First-principles data

The reaction O-[C5H13O2Si]* + HfCl4 → O-HfCl3* + [C5H13O2Si]Cl* at a full inhibitor layer of trimethoxy(propyl)silane (bound by Si(nPr)(OMe)3 + H* → SiC5H13O2* + CH4O; 2.0 per nm²) on a-TiO2 with a surface OH coverage of 4.1 per nm² (at a gas pressure of 10 Pa, in a 1.46 nm² simulation cell) was studied in transition-state theory on ωB97M-V//r2SCAN+rVV10 (remark: not checked against measurements; from a constrained structure, not a true saddle; one patch of a glass that a learned potential made; the top may be a constrained point on the way into the layer; with estimated vibrations), where its log10 k_fwd (k_fwd in s⁻¹, adsorbed reactant) at 250 °C equals 3.0.